DFT results

| compound | symmetry | case | functional | remark | result |
|---|---|---|---|---|---|
| C-type yttrium oxide | - | H<sub>i</sub>-Ca<sub>Y</sub>, charge 0, C1 symmetry, local vibrational mode: the 2nd highest of 3, a bend or wag of H across its bond to O | r²SCAN | - | H→D isotope shift of the defect's harmonic vibrational frequency -251.4 cm-1; harmonic isotopic frequency ratio ω_H/ω<sub>D</sub> (D substituted for the H atom of the defect) 1.366; harmonic isotopic shift on replacing ¹⁶O with ¹⁸O at a site 0.98 Å from the defect's H -1.2 cm-1 |
| wurtzite GaN | P63mc | As on N's site next to B on Ga's site, charge +2, C1 symmetry, local vibrational mode: the 2nd highest of 8 | r²SCAN | - | Δω<sub>harm</sub> (¹¹B→¹⁰B at defect B) 30.1 cm-1; harmonic wavenumber shift Δν for ¹⁵N-for-¹⁴N substitution at one nitrogen atom 1.55 Å from the defect's boron -4.2 cm-1 |
| diamond-cubic Ge | Fd-3m | B on Ge's site next to interstitial O, at the measured lattice, charge -1, C1 but nearly Cs symmetry, local vibrational mode: the 4th highest of 5, an asymmetric Ge-B-Ge stretch | r²SCAN | - | Δω<sub>harm</sub> (¹¹B→¹⁰B at defect B) 21.9 cm-1 |
| zinc-blende InP | F-43m | Li on In's site, charge -2, Td symmetry, local vibrational mode: the highest of 3, 3-fold degenerate | r²SCAN | - | harmonic isotope shift for ⁷Li → ⁶Li substitution at the defect Li site 26.4 cm-1 |
| wurtzite BeO | P63mc | B on Be's site next to F on O's site, charge 0, C1 symmetry, local vibrational mode: the only one | r²SCAN | its lab check passed, but had no case like this; may lie within the host's longitudinal optical band | Δω<sub>harm</sub> (¹¹B→¹⁰B at defect B) 27.4 cm-1 |
| alpha-alumina | - | O<sub>i</sub>-La<sub>Al</sub>, charge 0, C1 symmetry, local vibrational mode: the highest of 2, mainly a stretch of O-O | r²SCAN | its lab check passed, but had no case like this | change in harmonic vibrational frequency upon ¹⁸O labeling of the ¹⁶O atom of the defect -31.3 cm-1; harmonic ¹⁶O → ¹⁸O isotope shift for an O atom 1.43 Å from the defect O atom -26.4 cm-1 |
| hexagonal La2O3 | P-3m1 | Hf on La's site next to interstitial H, charge +2, C1 symmetry, local vibrational mode: the highest of 3 found about its light atoms, mainly a stretch of O-H | r²SCAN | rough, as the stretch pulls hard on its neighbours | H→D isotope shift of the defect's harmonic vibrational frequency -858.6 cm-1; harmonic isotopic frequency ratio ω_H/ω<sub>D</sub> (D substituted for the H atom of the defect) 1.370; harmonic isotopic shift on replacing ¹⁶O with ¹⁸O at a site 0.99 Å from the defect's H -11.3 cm-1 |
| monoclinic zirconia | - | N<sub>O</sub>-Ga<sub>Zr</sub>, charge +3, at a 3-fold site of O, C1 symmetry, local vibrational mode: the highest of 2, mainly a stretch of O-N | r²SCAN | its lab check passed, but had no case like this | Δω<sub>harm</sub> (¹⁴N → ¹⁵N at the defect N) -23.0 cm-1; harmonic isotopic shift on replacing ¹⁶O with ¹⁸O at a site 1.30 Å from the defect's N -26.8 cm-1 |
| HZO | Pc, monoclinic | Si<sub>Hf</sub>-Sc<sub>Hf</sub>, polar orthorhombic phase, Hf and Zr in alternate (001) planes, charge -1, C1 symmetry, local vibrational mode: the 2nd highest of 3, mainly a stretch of O-Si | r²SCAN | its lab check passed, but had no case like this; the structure may be metastable in r2SCAN | Δω<sub>harm</sub> (²⁸Si→³⁰Si at defect Si) -7.5 cm-1; harmonic isotopic shift on replacing ¹⁶O with ¹⁸O at a site 1.65 Å from the defect's Si -28.0 cm-1 |
| wurtzite zinc oxide | - | Mg<sub>Zn</sub>-Al<sub>Zn</sub>, charge +1, Cs symmetry, local vibrational mode: the 9th highest of 9, in a phonon gap | r²SCAN | its lab check passed, but had no case like this | ²⁴Mg → ²⁶Mg isotope shift of the harmonic frequency (defect Mg atom substituted) -1.1 cm-1; harmonic isotopic shift on replacing ¹⁶O with ¹⁸O at a site 1.79 Å from the defect's Al -2.8 cm-1 |
| 4H-silicon carbide | P6<sub>3</sub>mc, hexagonal | complex of a vanadium-on-Si substitution and C on the Si site, 4H polytype, charge -1, C1 symmetry, local vibrational mode: the 3rd highest of 5 found about its light atoms, mostly of atoms other than the defect's C, in a phonon gap | r²SCAN | its lab check passed, but had no case like this; the defect has a further local mode, which wasn't calculated | harmonic isotopic shift Δν relative to ¹²C on ¹³C labeling of the defect's C atom -2.5 cm-1 |
| tetragonal rutile tin dioxide | - | N<sub>O</sub>-N<sub>O</sub>, charge -1, Cs but nearly C2h symmetry, local vibrational mode: the 2nd highest of 2, mainly a stretch of Sn-N | r²SCAN | its lab check passed, but had no case like this; may lie within the host's longitudinal optical band | ¹⁶O → ¹⁸O isotope shift of the harmonic frequency for a nearby O atom -5.0 cm-1 |